Computed values

DFT-r2SCAN run on PdIr2Sc3 (No. 123), Mössbauer hyperfine parameters of 193Ir finished: isomer shift against Ir metal (Ir) = 1.33 mm/s
DFT-r2SCAN run on Sc4Ir2Zn (R-3m), 193Ir Mössbauer spectrum finished: isomer shift against Ir metal (Ir) = 2.43 mm/s
DFT-r2SCAN run on AlIr2TiLa (No. 119), Mössbauer hyperfine parameters of 193Ir finished: isomer shift against Ir metal (Ir) = 2.21 mm/s
r2SCAN+rVV10 run on Bi2IrCa (No. 129), Mössbauer hyperfine parameters of 193Ir finished: isomer shift against Ir metal (Ir) = -0.91 mm/s
DFT-r2SCAN run on PtIrMg2 (No. 225), Mössbauer hyperfine parameters of 193Ir finished: isomer shift against Ir metal (Ir) = -0.44 mm/s, quadrupole splitting (Ir) = 0.00 mm/s
r2SCAN+rVV10 run on IrLa2Te (No. 160), Mössbauer hyperfine parameters of 193Ir finished: isomer shift against Ir metal (Ir) = 3.58 mm/s
DFT-r2SCAN run on MgIr (C2/m), 193Ir Mössbauer spectrum finished: isomer shift against Ir metal (Ir) = 0.49 mm/s
r2SCAN+rVV10 run on IrLa4S3 (No. 65), Mössbauer hyperfine parameters of 193Ir finished: isomer shift against Ir metal (Ir) = 3.76 mm/s
DFT-r2SCAN run on IrNiHf (No. 63), Mössbauer hyperfine parameters of 193Ir finished: isomer shift against Ir metal (Ir) = 1.06 mm/s
DFT-r2SCAN run on IrRhAgO6 (No. 163), Mössbauer hyperfine parameters of 193Ir finished: isomer shift against Ir metal (Ir) = 0.61 mm/s
DFT-r2SCAN run on IrNi8Sc3 (No. 160), Mössbauer hyperfine parameters of 193Ir finished: isomer shift against Ir metal (Ir) = 0.30 mm/s
DFT-r2SCAN run on Cu4IrZr (No. 216), Mössbauer hyperfine parameters of 193Ir finished: isomer shift against Ir metal (Ir) = -0.25 mm/s, quadrupole splitting (Ir) = 0.00 mm/s